First-principles data

Ni₂VSi₂ (Immm, No. 71)
functional: DFT (r2SCAN)
volume: 12.3 Å³ per atom

LaIr2B2C (I4/mmm)
functional: DFT (PBE)
volume: 13.2 Å³ per atom

Ga₉Pd₂Lu₃ (Immm, No. 71)
functional: DFT (r2SCAN)
energy of formation: -0.64 eV per atom

KInP (C2/m)
functional: r²SCAN+rVV10
density: 3.85 g/cm³
cohesive energy: 2.91 eV/atom

BiNaO₂ (C2/c, No. 15)
functional: r²SCANh
energy of formation: -1.45 eV per atom

double perovskite InCuCs₂Br₆
functional: PBE0
volume: 32.1 Å³ per atom

FeMnBa₂O₆ (R3̄m, No. 166)
functional: r²SCAN+U
net moment: 0.40 μB per atom

rocksalt ZrSe (Fm3̄m, No. 225), spin-paired calculation
functional: DFT (PBE)
density: 6.86 g/cm³
cohesive energy: 5.42 eV/atom
states at Fermi level: 0.82 per eV per atom